Calculated properties

[MACE-MPA-0 (machine-learned potential)] monoclinic In4PAs2Sb in Pm, biaxially strained by -1.5% in the (001) plane: atomic volume = 30 Å³/atom
[PET-OMat-S (machine-learned potential)] tetragonal SnAuNi2 in P4/mmm: elastic stiffness constant C44 = 70.59 GPa, Hill-averaged Poisson ratio = 0.367, aggregate compressional wave velocity VP = 4.077 km s⁻¹, speed of sound (shear waves, polycrystal) = 1.868 km s⁻¹, Debye characteristic temperature from elastic data = 255.1 K